Computed values

Compound, Symmetry, System, Theory, Result
ordered W0.5Mo0.5S0.5Se1.5, "Pmn21, orthorhombic", "biaxially strained by +1% in the (010) plane, cell otherwise fixed", GFN1-xTB (tight binding), electron band mass 0.79 m0
C2O6Sn, "C2, monoclinic", -, PBEsol, shortest O–neighbor distance in the first coordination shell 1.364 Å; longest O bond length in the first coordination shell 1.435 Å